compound	symmetry	case	functional	¹¹B nuclear quadrupole coupling eQV_zz/h [MHz]	spin-up minus spin-down electron count in the atom's Voronoi cell [electrons]	PAW-sphere s spin population of the atom [electrons]	PAW-sphere p spin population of the atom [electrons]
BN	F-43m	Be on B's site next to a vacancy of N, charge -1, spin 1/2, about Cs symmetry, nucleus: B with 4 N at 1.56 to 1.57 Å, 2.5 Å from the atom with the most spin	hybrid DFT (HSE06)	-0.12	0.012	0.002	0.006